DFT results

Task: estimate the r2SCAN shifted to the HSE06 gap result for Ac3Ta2O2N5 in I4/mmm.
Answer: theoretical onset above band gap 0.22 eV, onset of direct absorption at 10 per μm 2.58 eV, direct absorption at 589 nm 7.9 per μm and efficiency of an ideal solar cell 0.5 μm thick by direct absorption 26.0 %

Q: What does r2SCAN+U shifted to the HSE06 gap give for Sr3LaMn2W2O12 in P1?
A: The theoretical onset above band gap is 0.15 eV, the onset of direct absorption at 10 per μm is 3.87 eV, the direct absorption at 589 nm is 1.9 per μm and the efficiency of an ideal solar cell 0.5 μm thick by direct absorption is 24.9 %.

Q: What does r2SCAN+rVV10 shifted to the HSE06 gap give for Rb2TiI4F2 in C2/m?
A: The theoretical onset above band gap is 0.28 eV, the onset of direct absorption at 10 per μm is 2.18 eV, the direct absorption at 589 nm is 1.8 per μm and the efficiency of an ideal solar cell 0.5 μm thick by direct absorption is 19.3 %.

Task: estimate the r2SCAN+U shifted to the HSE06 gap result for Ba2LaCrO6 in C2/m.
Answer: theoretical onset above band gap 0.06 eV, onset of direct absorption at 10 per μm 2.27 eV, direct absorption at 589 nm 1.8 per μm and efficiency of an ideal solar cell 0.5 μm thick by direct absorption 24.2 %

Q: What does r2SCAN+rVV10 shifted to the HSE06 gap give for Se2O2F2 in C2?
A: The theoretical onset above band gap is 0.00 eV, the onset of direct absorption at 10 per μm is 2.63 eV, the direct absorption at 589 nm is 0.00 per μm and the efficiency of an ideal solar cell 0.5 μm thick by direct absorption is 16.4 %.

Q: What does r2SCAN+rVV10 shifted to the HSE06 gap give for Rb2K3CuAs2 in P63/mmc?
A: The theoretical onset above band gap is 0.74 eV, the onset of direct absorption at 10 per μm is 2.09 eV, the direct absorption at 589 nm is 10 per μm and the efficiency of an ideal solar cell 0.5 μm thick by direct absorption is 15.1 %.

Q: What does r2SCAN+rVV10 shifted to the HSE06 gap give for Fr4AgBr3 in Cmmm?
A: The theoretical onset above band gap is 0.31 eV, the onset of direct absorption at 10 per μm is 2.66 eV, the direct absorption at 589 nm is 0.00 per μm and the efficiency of an ideal solar cell 0.5 μm thick by direct absorption is 8.6 %.

Task: estimate the r2SCAN+rVV10 shifted to the HSE06 gap result for K3NpTi2Se6 in C2/m.
Answer: theoretical onset above band gap 0.30 eV, onset of direct absorption at 10 per μm 1.46 eV, direct absorption at 589 nm 23 per μm and efficiency of an ideal solar cell 0.5 μm thick by direct absorption 23.9 %

Task: estimate the r2SCAN shifted to the HSE06 gap result for BaRuO4Cl in P-1.
Answer: theoretical onset above band gap 0.03 eV, onset of direct absorption at 10 per μm 1.81 eV, direct absorption at 589 nm 0.57 per μm and efficiency of an ideal solar cell 0.5 μm thick by direct absorption 16.3 %

Task: estimate the r2SCAN shifted to the HSE06 gap result for K3CdPu2O9 in P-3m1.
Answer: theoretical onset above band gap 0.26 eV, onset of direct absorption at 10 per μm 3.01 eV, direct absorption at 589 nm 0.00 per μm and efficiency of an ideal solar cell 0.5 μm thick by direct absorption 11.3 %

Task: estimate the r2SCAN shifted to the HSE06 gap result for orthorhombic SrTcO3.
Answer: theoretical onset above band gap 0.22 eV, onset of direct absorption at 10 per μm 3.25 eV, direct absorption at 589 nm 0.00 per μm and efficiency of an ideal solar cell 0.5 μm thick by direct absorption 5.6 %

Q: What does r2SCAN+rVV10 shifted to the HSE06 gap give for Ca2SnGeSe4 in P2/m?
A: The theoretical onset above band gap is 0.49 eV, the onset of direct absorption at 10 per μm is 2.58 eV, the direct absorption at 589 nm is 2.0 per μm and the efficiency of an ideal solar cell 0.5 μm thick by direct absorption is 20.2 %.

Task: estimate the r2SCAN+rVV10 shifted to the HSE06 gap result for Cs2CuCl3F in Immm.
Answer: theoretical onset above band gap 0.08 eV, onset of direct absorption at 10 per μm 3.04 eV, direct absorption at 589 nm 0.00 per μm and efficiency of an ideal solar cell 0.5 μm thick by direct absorption 4.4 %

Task: estimate the r2SCAN+U+rVV10 shifted to the HSE06 gap result for Ag2MoCl6 in P-1.
Answer: theoretical onset above band gap 0.26 eV, onset of direct absorption at 10 per μm 1.97 eV, direct absorption at 589 nm 14 per μm and efficiency of an ideal solar cell 0.5 μm thick by direct absorption 24.9 %

Q: What does r2SCAN shifted to the HSE06 gap give for LaGdZn2As2O2 in P4mm?
A: The theoretical onset above band gap is 0.91 eV, the onset of direct absorption at 10 per μm is 3.06 eV, the direct absorption at 589 nm is 0.54 per μm and the efficiency of an ideal solar cell 0.5 μm thick by direct absorption is 13.5 %.

Task: estimate the r2SCAN shifted to the HSE06 gap result for NaV5S8 in Cm.
Answer: theoretical onset above band gap 0.00 eV, onset of direct absorption at 10 per μm 1.50 eV, direct absorption at 589 nm 25 per μm and efficiency of an ideal solar cell 0.5 μm thick by direct absorption 32.7 %